Task: estimate the HSE result for Cs2HfSe3 (Cmcm).
Answer: lowest optical phonon at the zone centre (negative if imaginary) 24.49 cm⁻¹

Q: What does vdW-DF-cx+U give for CaPd2Pt2Ag (Imm2)?
A: The density of states within about 0.2 eV of the Fermi level is 0.594 states/eV per atom.

Q: What does MGGAC give for MgIn2SeS3 (P1) (+2.4% axial strain in the [100] direction)?
A: The computed band gap is 2.8 eV.

Q: What does rev-vdW-DF2 give for Mg2ScPd3 (P4/mmm) (-1.5% axial strain in the [110] direction)?
A: The volume is 17 Å³/atom.

Task: estimate the r²SCAN result for PtIrSi (P4/nmm) (at the lattice parameters of PtNiSi).
Answer: mean distance to the nearest neighbour 2.252 Å and mean distance from the Ir site to its 12 nearest neighbours 2.579 Å

Task: estimate the r²SCAN result for RbAu3S2 (P-3m1).
Answer: hole mass (harmonic mean over directions) 0.496 m_e

Q: What does GGA-PBEsol give for InNiSb (F-43m)?
A: The volume is 20 Å³/atom.

Task: estimate the rVV10 result for MoGaOI4 (C2).
Answer: net magnetic moment 0.1 μB/atom

Q: What does SevenNet-0 (machine-learned potential) give for ZrFe5O3 (P31m)?
A: The elastic constant C11 is 106.9 GPa, the elastic constant C12 is 160.3 GPa, the elastic constant C13 is 118.3 GPa, the elastic constant C33 is 291.9 GPa and the elastic constant C44 is 29.57 GPa.

Task: estimate the vdW-DF-cx result for silver gallium telluride (R3m) (at the lattice parameters of AgInTe2).
Answer: lowest optical phonon at the zone centre (negative if imaginary) 34.40 cm⁻¹

Q: What does r²SCAN give for WMoRhAg (Pmmm)?
A: The volume is 15 Å³/atom.

Task: estimate the PBEsol+DMFT result for K2NbRuO6 (P4/mmm).
Answer: largest lasting moment of a d shell in the paramagnet 2.000 μB and largest instantaneous moment of a d shell 2.418 μB

Task: estimate the LDA result for VMoNbS6 (Cm).
Answer: density of states within about 0.2 eV of the Fermi level 0.429 states/eV per atom

Task: estimate the PET-OMat-S (machine-learned potential) result for MoSi2C3 (P3m1).
Answer: shear modulus (Hill average) 94.93 GPa, Young's modulus (Hill average) 246.9 GPa, elastic constant C11 356.7 GPa, elastic constant C12 116.5 GPa, elastic constant C13 122.6 GPa and elastic constant C33 426.7 GPa

Q: What does HISS give for LuScSe2 (R3m)?
A: The volume is 21 Å³/atom.

Q: What does PET-OMAD-S (machine-learned potential) give for Ga3AlAsSb2P (Pm)?
A: The formation energy is -0.2 eV/atom.

Q: What does rSCAN give for NaPbIrH6 (P3m1)?
A: The computed band gap is 2.4 eV.

Q: What does SCAN give for ZrAu2Al (Fm-3m)?
A: The density of states within about 0.2 eV of the Fermi level is 0.291 states/eV per atom and the mean Fermi velocity is 7.897 10⁵ m/s.

Q: What does GGA-PBEsol give for V2MoCu (P4/mmm)?
A: The volume is 13 Å³/atom.

Task: estimate the HSE result for VNbSiGe (Pmm2).
Answer: volume 15 Å³/atom

Q: What does PET-MAD-S 1.6 (machine-learned potential) give for Cu2AlBSe4 (I-4) (-1.5% axial strain in the [001] direction)?
A: The volume is 19 Å³/atom.

Task: estimate the RPA@r2SCAN result for HfTi2Ag3 (P4/mmm).
Answer: formation energy 0.1 eV/atom

Q: What does PET-OMat-S (machine-learned potential) give for V6Zn2C (I4/mmm)?
A: The formation energy is -0.1 eV/atom.

Task: estimate the GGA-PBEsol result for Sr2Al2Si2PN5 (P1).
Answer: formation energy -1.1 eV/atom

Task: estimate the r²SCAN result for famatinite-type In3GaAs4.
Answer: volume 27 Å³/atom

Task: estimate the MACE-MPA-0 (machine-learned potential) result for CaF2-type nickel disilicide ((111) in-plane biaxial strain of +2.4%) (remark: without LO-TO splitting).
Answer: highest zone-center phonon frequency 280 cm-1

Task: estimate the HSE result for Mg2HgZn2Te5 (R3m).
Answer: computed band gap 1.4 eV

Task: estimate the r²SCAN result for TlSe-type InGaTe2 ((110) in-plane biaxial strain of -1%) (remark: doubtful: differences from other cells or methods may come from unequal k-meshes, smearings or other settings).
Answer: lowest optical phonon at the zone centre (negative if imaginary) -56.32 cm⁻¹

Task: estimate the PET-MAD-S 1.6 (machine-learned potential) result for rock-salt titanium carbide (+2% axial strain in the [111] direction).
Answer: energy relative to the unstrained cell 5.200 meV/atom and uniaxial stress, positive in tension 8.329 GPa

Q: What does GGA-PBEsol give for LuAuGe (P63mc)?
A: The density of states within about 0.2 eV of the Fermi level is 0.204 states/eV per atom, the Drude plasma energy (mean over directions) is 1.704 eV, the Drude plasma energy (in the basal plane) is 1.878 eV, the Drude plasma energy (along c) is 1.288 eV, the resistivity times mean free path, ρλ (mean over directions) is 78.76 10⁻¹⁶ Ω m² and the resistivity times mean free path, ρλ (in the basal plane) is 67.77 10⁻¹⁶ Ω m².

Q: What does optB88-vdW give for CdGa4P4Te (R3m)?
A: The volume is 24 Å³/atom.

Q: What does HSE03 give for Au8Al (I4/mmm)?
A: The volume is 17 Å³/atom.